First-principles data

Within HSE06+BSE, reidite (ZrSiO4) in I41/a (at 15 GPa) is found to have a binding energy Eb of the lowest-energy direct exciton of 0.776 eV, an EX (lowest bright state) of 5.473 eV and an index of refraction at 589 nm (excitons included) of 2.107. Measurements on ZrSiO4 (zircon, I41/amd) at ambient pressure find a refractive index of 1.96 (at 589 nm, average over directions).